DFT results

Task: estimate the DFT-PBEsol result for CdZnS2 in No. 115 ((110) plane strained biaxially by +0.8%).
Answer: strain-induced change in total energy 0.498 meV atom⁻¹ and average of the two in-plane principal stresses (tension taken as positive) 0.539 GPa

Q: What does GLLB-SC give for β-dimagnesium silicide (uniaxially strained by +1.6% along [111])?
A: The calculated direct band gap is 2.443 eV.
As measured, unstrained Mg2Si (Fm-3m) has a smallest direct gap of 2.17 eV.